Simulation summary

[r2SCAN ΔSCF] a-InGaZnO (In:Ga:Zn = 3:1:1), hydroxyl's O at an O vacancy holding two H (charge +2) (remark: a learned potential made the glass; some sites include a lasting rearrangement of the glass): dispersion (1 s.d.) of oxygen 1s core-level shifts among 8 sites = 0.45 eV
[HSE06 ΔSCF on r2SCAN geometries] a-InGaZnO (In:Ga:Zn = 5:1:3), hydroxyl's O at interstitial H (charge +1) (remark: a learned potential made the glass; some sites aren't minima in HSE06; some sites include a lasting rearrangement of the glass): dispersion (1 s.d.) of oxygen 1s core-level shifts among 25 sites = 0.38 eV
[LAK ΔSCF on r2SCAN geometries] amorphous In-Ga-Zn oxide (In:Ga:Zn = 4:1:1), hydroxyl's O at interstitial H (charge +1) (remark: a learned potential made the glass; some sites aren't minima in HSE06; some sites include a lasting rearrangement of the glass): dispersion (1 s.d.) of oxygen 1s core-level shifts among 30 sites = 0.42 eV
[LAK ΔSCF on r2SCAN geometries] a-InGaZnO (In:Ga:Zn = 2:1:2), hydroxyl's O at interstitial H (charge -1; with two electrons trapped on metals) (remark: a learned potential made the glass; most sites may ionize in a larger cell; some sites aren't minima in HSE06; most sites include a lasting rearrangement of the glass; most sites are probably less stable than at charge +1): dispersion (1 s.d.) of oxygen 1s core-level shifts among 30 sites = 0.45 eV